Calculated properties

Nb [Im-3m], V on Nb's site at the top of the slip by 1/2[1-11] on (110) / r²SCAN / Bader charge of V at the site nearest the fault plane: 0.16 e / nearest-neighbor distance of V on the site nearest the fault plane: 2.757 angstrom / net atomic charge of V from Bader analysis, far from the fault: 0.24 e / shortest bond length of V in the bulk-like region away from the fault: 2.83 angstrom / defect relaxation volume away from the fault, in the bulk-like region: -3.3 Å^3
single V atom on unsupported 1H-phase MoS2 monolayer with one substitutional O at an upper-face S site, relaxed adsorption configuration, approached from below / r2SCAN+rVV10 / QTAIM charge of V: 1.06 e / Hirshfeld magnetic moment of V: 3.12 Bohr magnetons / total spin magnetic moment: 5 Bohr magnetons / shortest V-S distance: 2.29 angstrom / shortest V-Mo distance: 2.84 angstrom